Relaxed structures from a DFT study of Ru substituting for Al at the coincidence interface of NiAl(110) with two sheets of graphene

They can include metastable forms and reference structures, such as a clean host or a free molecule. Learned potentials proposed many of the starting structures, and made any amorphous part.

A slab (Al53C80Ni54Ru), relaxed in r2SCAN+rVV10 with the first 58 atoms held:
188
Lattice="8.5725 0 0 0 12.1234 0 0 0 30.2" pbc="T T F"
C 2.044 1.199 9.864
C 3.47 1.199 9.864
C 6.331 1.199 9.865
C 7.757 1.199 9.866
C 1.327 2.412 9.865
C 4.187 2.412 9.863
C 5.614 2.412 9.862
C 8.474 2.412 9.865
C 2.045 3.624 9.863
C 3.47 3.624 9.86
C 6.331 3.624 9.861
C 7.756 3.624 9.864
C 1.327 4.836 9.861
C 4.188 4.836 9.86
C 5.614 4.836 9.861
C 8.475 4.836 9.862
C 2.044 6.049 9.86
C 3.47 6.049 9.861
C 6.331 6.049 9.863
C 7.757 6.049 9.862
C 1.327 7.261 9.861
C 4.188 7.262 9.86
C 5.614 7.262 9.861
C 8.475 7.261 9.862
C 2.045 8.473 9.863
C 3.47 8.473 9.86
C 6.331 8.473 9.861
C 7.756 8.473 9.864
C 1.327 9.686 9.865
C 4.187 9.686 9.863
C 5.614 9.685 9.862
C 8.474 9.686 9.865
C 2.044 10.899 9.864
C 3.47 10.899 9.864
C 6.331 10.898 9.865
C 7.757 10.898 9.866
C 1.327 12.11 9.864
C 4.188 12.11 9.863
C 5.613 12.11 9.865
C 8.475 12.11 9.866
Al 0.838 2.009 13.417
Al 3.696 2.007 13.418
Al 6.553 2.006 13.42
Al 0.839 6.049 13.422
Al 3.695 6.049 13.416
Al 6.554 6.049 13.416
Al 0.838 10.088 13.417
Al 3.696 10.09 13.418
Al 6.553 10.091 13.42
Ni 2.267 4.027 13.597
Ni 5.124 4.03 13.598
Ni 7.98 4.028 13.596
Ni 2.267 8.07 13.597
Ni 5.124 8.068 13.598
Ni 7.98 8.07 13.596
Ni 2.263 12.11 13.598
Ni 5.123 12.11 13.597
Ni 7.985 12.11 13.596
C 0.676 1.131 6.492
C 3.537 1.131 6.492
C 4.962 1.131 6.492
C 7.824 1.131 6.492
C 1.394 2.344 6.492
C 2.819 2.344 6.492
C 5.681 2.344 6.492
C 7.105 2.344 6.492
C 0.676 3.556 6.491
C 3.537 3.556 6.491
C 4.962 3.556 6.491
C 7.824 3.556 6.491
C 1.394 4.769 6.49
C 2.819 4.768 6.49
C 5.681 4.769 6.49
C 7.105 4.768 6.49
C 0.676 5.981 6.49
C 3.537 5.981 6.49
C 4.962 5.981 6.49
C 7.824 5.981 6.49
C 1.394 7.193 6.49
C 2.819 7.193 6.49
C 5.681 7.193 6.49
C 7.105 7.193 6.49
C 0.676 8.405 6.491
C 3.537 8.405 6.491
C 4.962 8.405 6.491
C 7.824 8.405 6.491
C 1.394 9.618 6.492
C 2.819 9.618 6.491
C 5.681 9.618 6.492
C 7.105 9.618 6.492
C 0.676 10.83 6.492
C 3.537 10.83 6.492
C 4.962 10.83 6.492
C 7.824 10.83 6.492
C 1.394 12.043 6.492
C 2.819 12.042 6.492
C 5.681 12.043 6.492
C 7.105 12.042 6.492
Ni 2.263 2.006 15.532
Ni 5.127 2.007 15.532
Ni 7.982 2.01 15.54
Al 0.838 4.028 15.511
Al 3.695 4.027 15.512
Al 6.552 4.028 15.511
Ni 2.269 6.049 15.535
Ni 5.122 6.049 15.534
Ni 7.981 6.049 15.527
Al 0.838 8.069 15.511
Al 3.695 8.071 15.512
Al 6.552 8.07 15.512
Ni 2.263 10.091 15.532
Ni 5.127 10.092 15.533
Ni 7.982 10.088 15.54
Al 0.832 12.111 15.512
Al 3.695 12.111 15.51
Al 6.558 12.111 15.51
Al 3.695 2.008 17.539
Ni 2.267 4.027 17.529
Ni 5.123 4.027 17.529
Ni 7.981 4.026 17.522
Al 0.838 6.049 17.536
Al 3.695 6.049 17.545
Al 6.552 6.05 17.536
Ni 2.267 8.072 17.529
Ni 5.123 8.072 17.529
Ni 7.982 8.072 17.522
Al 3.695 10.091 17.539
Ni 2.258 12.111 17.516
Ni 5.132 12.111 17.516
Ni 7.981 12.111 17.544
Al 0.837 2.007 17.55
Al 6.553 2.007 17.55
Al 0.837 10.091 17.551
Al 6.554 10.092 17.55
Ni 7.981 6.05 19.547
Al 3.695 12.111 19.527
Ni 2.276 2.014 19.571
Ni 5.114 2.014 19.572
Ni 7.98 2.013 19.589
Al 0.838 4.028 19.552
Al 3.695 4.032 19.558
Al 6.552 4.028 19.552
Ni 2.259 6.05 19.566
Ni 5.131 6.05 19.566
Al 0.838 8.071 19.552
Al 3.695 8.068 19.558
Al 6.552 8.072 19.552
Ni 2.276 10.086 19.573
Ni 5.114 10.085 19.571
Ni 7.982 10.087 19.589
Al 0.834 12.112 19.575
Al 6.556 12.111 19.575
Ni 2.29 12.113 21.537
Ni 5.101 12.111 21.537
Al 0.847 2.008 21.595
Al 3.695 2 21.603
Al 6.542 2.007 21.596
Ni 2.26 4.036 21.564
Ni 5.13 4.036 21.564
Ni 7.982 4.022 21.562
Al 3.695 6.05 21.573
Al 6.562 6.049 21.568
Al 0.829 6.05 21.568
Ni 2.26 8.064 21.564
Ni 5.13 8.063 21.564
Ni 7.981 8.078 21.562
Al 0.848 10.093 21.596
Al 3.695 10.1 21.603
Al 6.543 10.092 21.595
Ni 7.981 12.112 21.635
Ni 7.982 1.973 23.501
Ni 2.291 2.069 23.522
Ni 5.097 2.067 23.524
Ni 5.139 6.049 23.484
Ni 7.981 6.05 23.481
Ni 2.251 6.051 23.484
Ni 2.293 10.033 23.524
Ni 5.099 10.031 23.522
Ni 7.981 10.127 23.501
Ru 3.695 12.112 23.638
Al 0.823 4.037 23.683
Al 6.567 4.036 23.682
Al 3.694 4.072 23.676
Al 3.696 8.028 23.676
Al 0.823 8.064 23.682
Al 6.568 8.063 23.683
Al 0.963 12.112 23.697
Al 6.428 12.111 23.697
